Compound; Space group; Theory; Real part of the dielectric function at 633 nm; Imaginary dielectric function ε2(633 nm)
Fe6CoRh; P4/mmm, tetragonal; r²SCAN; -3.3; 24
CaCu2P4; Fddd; r²SCAN; 16; 7.0
Zr3ZnC2; P63/mmc, hexagonal; r²SCAN; 0.94; 7.8
yttrium dialuminide (YAl2); Fd-3m, cubic; r²SCAN; 4.2; 38
YAgAu2Zn2; P-3m1; r²SCAN; -9.4; 18
LaRhBi2; P4/nmm, tetragonal; r2SCAN+rVV10; -2.4; 12
PtCu4Au; Immm, orthorhombic; r²SCAN; -9.5; 23
LaMg6Ag6; Immm, orthorhombic; r²SCAN; -15; 9.7
TiW4Cr; C2/m, monoclinic; r²SCAN; 1.1; 26
Sn5As4S; I4/mmm, tetragonal; r²SCAN; -3.2; 43
Nb5C2; C2/c; r²SCAN; 2.4; 23
metallic rhodium (Rh); P63/mmc, hexagonal; r²SCAN; -33; 34